When electrons in CaTi5O11 (space group Pnma) is calculated with r²SCAN + SOC, the maximum S²σ/τ at 300 K is 9.1 ×10¹⁰ W/(m K² s), the maximum S²σ/τ at 600 K is 14 ×10¹⁰ W/(m K² s) and the maximum S²σ/τ at 900 K is 16 ×10¹⁰ W/(m K² s).
We ran r²SCAN + SOC on hole-type charge carriers in ilmenite-type zinc metagermanate and found that its maximum S²σ/τ at 300 K is 39 ×10¹⁰ W/(m K² s), its maximum S²σ/τ at 600 K is 55 ×10¹⁰ W/(m K² s) and its maximum S²σ/τ at 900 K is 59 ×10¹⁰ W/(m K² s).